{"formula": "Ce-Pt compound CePt4", "sg": "I4/mmm", "xc": "optPBE-vdW", "formation energy [eV/atom]": -0.62}
{"formula": "rocksalt SnTe", "sg": "Fm-3m", "xc": "DFT-HSE06", "calculated band gap [eV]": 0.23, "observed": "band gap = 0.3 eV (rock-salt, 0 K, direct)"}
{"formula": "Ca-Cu-Ag-Ga compound Ca4Cu3Ag3Ga2", "sg": "R-3m", "case": "1/1 superlattice", "xc": "PET-OMat-S (machine-learned potential)", "elastic constant C44 [GPa]": 19.88, "Poisson's ratio (Hill average)": 0.301, "longitudinal speed of sound in a polycrystal [km/s]": 4.054, "transverse speed of sound in a polycrystal [km/s]": 2.161, "elastic Debye temperature [K]": 263.6}
{"formula": "Co2Zn2SnGe (cobalt zinc tin germanide)", "sg": "Cm", "case": "2/2 superlattice", "xc": "MACE-MPA-0 (machine-learned potential)", "volume [Å³/atom]": 15.9}
{"formula": "V-W-Mn-Fe compound V4W2MnFe", "sg": "Pmm2", "xc": "SevenNet-0 (machine-learned potential)", "formation energy [eV/atom]": -0.18}
{"formula": "KRbGd2Se2S2", "sg": "Pm", "case": "2/2 superlattice", "xc": "DFT-PBEsol", "transverse speed of sound in a polycrystal [km/s]": 2.260, "elastic Debye temperature [K]": 245.9}
{"formula": "Ir-Cd compound IrCd4", "sg": "Ccce", "xc": "DFT-HSE06", "calculated band gap [eV]": 0.00}
{"formula": "Ba2SbSnAs", "sg": "P2_1/m", "xc": "r²SCAN0", "calculated band gap [eV]": 0.98}
{"formula": "Mg3Cd3S2Te4", "sg": "Cm", "xc": "PET-OMat-S (machine-learned potential)", "bulk modulus [GPa]": 40}
{"formula": "L12 Pd3Pb", "xc": "LAK", "density of states within about 0.4 eV of the Fermi level [states/eV per atom]": 0.444}
{"formula": "InSb2Te4", "case": "sheet", "xc": "r²SCAN+D3(BJ)", "calculated band gap [eV]": 0.00}
{"formula": "Ca2Co2SnSi", "sg": "P21/m", "case": "2 + 2 superlattice", "xc": "DFT-PBEsol", "mean distance from Si to its 4 nearest neighbours [Å]": 2.271, "mean distance from Sn to its 4 nearest neighbours [Å]": 2.547}
{"formula": "Ta4Al3Si3 (tantalum aluminum silicide)", "sg": "P2/m", "case": "1/1 superlattice", "xc": "DFT-r2SCAN", "density of states within about 0.4 eV of the Fermi level [states/eV per atom]": 0.427}
{"formula": "MgGeSbAs", "sg": "P-4", "case": "2/2 superlattice", "xc": "PET-MAD-S 1.6 (machine-learned potential)", "bulk modulus [GPa]": 48}
{"formula": "Cu2CrSbTe4", "sg": "R-3m", "case": "2 + 2 superlattice", "xc": "DFT-PBEsol", "formation energy [eV/atom]": 0.18}
{"formula": "V-Mn-Cr-Al compound V4MnCrAl2", "sg": "Pmmm", "case": "2/2 superlattice", "xc": "PET-OMat-S (machine-learned potential)", "formation energy [eV/atom]": -0.16}
{"formula": "Ti-Nb-Mo-Cu compound Ti6NbMoCu4", "sg": "Pmmm", "case": "1/1 superlattice", "xc": "PET-OMat-S (machine-learned potential)", "shear modulus (Hill average) [GPa]": 36.44, "Young's modulus (Hill average) [GPa]": 99.71, "Poisson's ratio (Hill average)": 0.368, "longitudinal speed of sound in a polycrystal [km/s]": 5.144, "transverse speed of sound in a polycrystal [km/s]": 2.351, "elastic Debye temperature [K]": 317.6}
{"formula": "Ta-Mo compound TaMo2", "sg": "Fd-3m", "xc": "EAM (force field)", "volume [Å³/atom]": 17.3}
{"formula": "Ti-In compound Ti4In", "sg": "Immm", "xc": "PET-OMat-S (machine-learned potential)", "volume [Å³/atom]": 18.2}
{"formula": "TaWRh4Ni2", "sg": "Amm2", "case": "1 + 1 superlattice", "xc": "DFT-PBEsol", "volume [Å³/atom]": 13.3}
{"formula": "Hg2SnGeAs2P2", "sg": "C2", "case": "1 + 1 superlattice", "xc": "DFT-PBEsol", "formation energy [eV/atom]": 0.02}
{"formula": "La2AuZnSi2", "sg": "P-6m2", "xc": "SOGGA", "volume [Å³/atom]": 22.1}
{"formula": "V-W-Ni compound VWNi8", "sg": "Pmmm", "case": "1/1 superlattice", "xc": "DFT-r2SCAN", "formation energy [eV/atom]": -0.01}
{"formula": "Ba4GeP", "sg": "P4/mmm", "xc": "DFT-PBEsol", "density of states within about 0.4 eV of the Fermi level [states/eV per atom]": 0.642, "shear modulus (Hill average) [GPa]": 9.92, "Young's modulus (Hill average) [GPa]": 26.54, "elastic constant C11 [GPa]": 41.09, "elastic constant C12 [GPa]": 26.96, "elastic constant C13 [GPa]": 13.50}